crystal  space group  system  theory  remark  electron affinity χ [eV]  experimental value
Ga2TeSe  -  neutral tellurium vacancy in a sheet, periodic cell with 32 atoms  HISS  doubtful  4.11  -
LaBiO4 (lanthanum bismuth oxide)  C2/c, No. 15  (001) surface, 6.2 Å thick layer  PBEsol  -  4.70  -
Cd4ZnSe2Te3(010) surface  Imm2, No. 44  6.6 Å thick layer  BEEF-vdW  -  4.25  -
cubic RuSe2(001) surface  -  12.0 Å thick layer  HSE06@PBE  -  4.24  -
Ni4ZnO5 (nickel zinc oxide)  -  (001)-cut slab, film thickness ~7 Å, {110}-oriented with respect to the parent cubic axes, Fe in place of the outermost Ni  PBEsol+U  -  3.93  -
Hg2Zn3Se4Te  R3m  (010) surface, 6.3 Å film  PBEsol  -  4.24  -
ScSb3Se4Te2  Pm, No. 6  nanosheet, 2 layers thick  LDA  doubtful  4.07  -
In3Ga3STe5  -  neutral gallium vacancy (next to 1 In and 3 Te) in a sheet, periodic cell with 60 atoms  HSE06  doubtful  4.96  -
Ge4SeTe3(110) surface  P2/c, No. 13  10.4 Å thick layer  optB86b-vdW  doubtful: the cells may differ in a second way, such as a distortion that only some of them made, so their differences needn't come from the stated change  3.78  -
B3 AlAs(110) surface  -  12.1 Å thick layer  PBEsol+D3(BJ)  -  4.36  AlAs (F-43m): electron affinity 3.5 eV (approximate value)
HfVO4 (hafnium vanadium oxide)  P2_1/c, No. 14  (001) surface, 14.6 Å thick layer  HISS  -  4.22  -
Cd2HgS2Se(100) surface  Cmc2_1, No. 36  12.6 Å thick layer  vdW-DF3-opt2  -  4.94  -
HfSeHBr  -  neutral selenium vacancy in a sheet, periodic cell with 36 atoms  r2SCAN  doubtful  4.10  -
MnTeMoO6  -  chlorine dopant on an oxygen site (3-fold site) in a sheet, on 1 of 24 sublattice sites  optPBE-vdW  not the ground state; doubtful  5.04  -
MgCN2(11-20) surface  P6_3/mmc, No. 194  8.1 Å thick layer  vdW-DF-cx  -  2.26  -
RhAsP(100) surface  P2_1, No. 4  16.2 Å thick layer  HSE06  -  5.16  -
PdSnS4 (palladium tin sulfide)  P2/m, No. 10  nanosheet, 2 layers thick  MS-B86bl  -  5.13  -
BaSe2S(100) surface  P-42_1m, No. 113  7.1 Å thick layer  mTASK  -  3.06  -
Cu2O (copper oxide)  Cmcm, No. 63  (110) surface, 13.1 Å thick layer  HSE12s  -  4.40  Cu2O (cuprite, Pn-3m): electron affinity 3.1 eV (300 K, approximate value)
Tl2ZnSnSe4 (thallium zinc tin selenide)  I-42m, No. 121  (100) surface, 8.0 Å thick layer  r2SCAN  -  4.76  -
CsYbS2  R-3m  (11-20) surface, 7.9 Å film  HSE06  4f levels left out  1.39  -
Tl5BiSe4 (thallium bismuth selenide)  C2/m, No. 12  (010) surface, 4.3 Å thick layer  r2SCAN  -  2.70  -
Ba2SnTe3  P-3m1  (11-20) surface, 9.5 Å film  PBEsol  -  2.59  -
MgZnTe2 (magnesium zinc telluride)  I-42d, No. 122  (110) surface, 20.0 Å thick layer  r2SCAN+rVV10  -  3.18  -
Cd5S2Se3  R3m  (11-20) surface, 4.2 Å film  vdW-DF3-opt2  -  4.15  -
MgHg2Zn2Te5 (magnesium mercury zinc telluride)  R3m, No. 160  (11-20) surface, 8.9 Å thick layer  HSE06  -  3.67  -
Sc2SbBi(010) surface  Pbcm, No. 57  3.6 Å thick layer  v2-sregTM  -  4.70  -
In3Ga2As3Sb2  Imm2  (010) surface, 8.7 Å film  HSE06  -  3.85  -
HgZn3SSe3(010) surface  Cm, No. 8  4.0 Å thick layer  LDA  -  3.85  -
NbO2I  Pnma, No. 62  nanosheet, number of layers: 1  LDA  -  4.96  -
Sr2SbBr(001) surface  I4_1/amd, No. 141  10.0 Å thick layer  PBEsol  -  2.84  -
MgHg4Te5 (magnesium mercury telluride)  R3m, No. 160  (010) surface, 9.2 Å thick layer  optPBE-vdW  -  4.36  -